Simulation summary

With a fit to the RPA's screening (on r2SCAN's bands), we obtain for LiMg₂InTe₄ (I4̄2m) an inverse screening length of 1.09 Å⁻¹. Calculations on Hf₂(CN₂)N₂ (P3̄m1) with a fit to the RPA's screening (on r2SCAN's bands) yield an inverse screening length of 1.43 Å⁻¹. Calculations on Sr₃Al₃N₅ (P1̄) with a fit to the RPA's screening (on r2SCAN's bands) yield an inverse screening length of 1.33 Å⁻¹. Calculations on YAP (yttrium monoaluminate) with a fit to the RPA's screening (on r2SCAN's bands) yield an inverse screening length of 1.49 Å⁻¹. With a fit to the RPA's screening (on r2SCAN's bands), we obtain for barium metaniobate (Pmma) an inverse screening length of 1.35 Å⁻¹. Calculations on ZrOTe (P4/nmm) with a fit to the RPA's screening (on r2SCAN's bands) yield an inverse screening length of 1.29 Å⁻¹. Calculations on stannite Cu₂ZnSiTe₄ with a fit to the RPA's screening (on r2SCAN's bands) yield an inverse screening length of 1.19 Å⁻¹. Calculations on HgCd₃Te₄ (I4̄2m) with a fit to the RPA's screening (on r2SCAN's bands) yield an inverse screening length of 1.12 Å⁻¹.